crystal & system & functional & remark & result \\
\hline
free-standing (100) slab of tetragonal (P42/nmc) ZrO2 with 8 cation layers & reference cell for hkl: 3.6 × 3.6 × 5.2 Å, adsorbate loading per face: 3 HCl per 37 Å² & LDA on r²SCAN+rVV10 geometries & not checked against measurements & γ_surf (mean of both faces, relative to the crystal and free HCl at 0 K) -0.67 J m-2; relative energy (references: bulk monoclinic P21/c and free HCl, 0 K) -140.3 meV per cation; parent-crystal ΔE vs. bulk monoclinic (P21/c) 54.7 meV per cation \\
isolated slab with 3 metal-atom layers built from bulk P21/c HfO2 in the (-111) orientation & per face and per 44 Å² cell: 4 O exchanged, each for 2 F & r²SCAN on r²SCAN+rVV10 geometries & not checked against measurements & γ_surf (mean of both faces, relative to the crystal and free HF and H2O at 0 K) -1.18 J m-2; formation energy relative to bulk monoclinic P21/c and gas-phase HF and H2O at 0 K -533.7 meV per cation; E(products) − E(reactants) per O replaced by 2 F when the clean slab reacts with HF and liberates H2O -1.660 eV; absolute vacuum-level difference between the two surfaces 0.00 eV \\